{"formula": "θ-Al2O3", "case": "vacancy–magnesium defect pair (v_Al–Mg_Al), charge -1, spin 3/2, on the Al site with 4 O at a mean 1.77 Å and the Al site with 6 O at a mean 1.93 Å, about Cs symmetry, nucleus: Al with 6 O at 1.80 to 1.99 Å, part of the defect, 6.25 Å from the atom with the most spin", "xc": "r2SCAN on HSE06 geometries", "remark": "the ground state is unsure; the isotropic part lacks core polarization", "²⁷Al isotropic hyperfine coupling constant [MHz]": -5.34, "²⁷Al dipolar hyperfine coupling b (A∥ = a_iso + 2b) [MHz]": 0.22}
{"formula": "AlN", "case": "hydrogen–germanium defect pair (H_i–Ge_Al), charge -1, spin 1/2, about Cs symmetry, nucleus: Al with 4 N at 1.84 to 1.91 Å, 3.3 Å from the atom with the most spin, mean of 2 alike", "xc": "DD-PBE0 on HSE06 geometries", "remark": "this charge is never the stable one; rough, as it's sensitive to the k-mesh; the isotropic part lacks core polarization", "²⁷Al isotropic hyperfine coupling constant [MHz]": -5.99, "²⁷Al dipolar hyperfine coupling b (A∥ = a_iso + 2b) [MHz]": -0.40}